When the gas-phase dissociative electron attachment e⁻ + Zn(NHtBu) → Zn + NHtBu⁻ is calculated with PBE0-D3(BJ)//ωB97X-D3(BJ) (remark: not checked against measurements), the 0 K thermochemical threshold energy is 0.16 eV.
We ran B2GP-PLYP-D3(BJ)//ωB97X-D3(BJ) on electron-impact ion-pair formation from gas-phase SiF(SH) yielding SiF⁺ and SH⁻ (remark: not checked against measurements) and found that its 0 K thermochemical threshold energy is 8.84 eV.
We ran PBE0-D3(BJ)//ωB97X-D3(BJ) on the gas-phase dissociative electron attachment e⁻ + AlEt2Cl → AlEtCl⁻ + C2H5 (remark: not checked against measurements) and found that its 0 K thermochemical threshold energy is 1.66 eV.
We ran ωB97M-V//ωB97X-D3(BJ) on the gas-phase dissociative ionization e⁻ + AlCl3(py) → AlCl3 + pyridine⁺ + 2 e⁻ (py: pyridine) (remark: not checked against measurements) and found that its 0 K thermochemical threshold energy is 10.86 eV.